Crystal & Symmetry & Method & Shortest distance from Fe to its first shell of neighbours [Å] & Longest distance from Fe to its first shell of neighbours [Å] \\
\hline
Co$_{2}$FeMn & P2/m & PBE & 2.446 & 2.476 \\